Computed values

α-cristobalite SiO2(101) with 4.9 single silanols per nm², band of the Sn-O stretch of OH bonded to Hf and Sn (one mode per cell) at the reacting site after the step Sn-O-H* + HfCl4 → Sn-O-HfCl3* + HCl (earlier: SnCl4 binds at O-H and loses Cl as HCl, then H2O replaces the grafted group's Cl with OH, releasing HCl (three times)), 1.6 nm² cell by r2SCAN+rVV10 (remark: the product may have lower forms) → average length of the stretching bonds 2.081 Å, axial component of the bond's Cartesian interatomic force constant 9.1 eV/Å²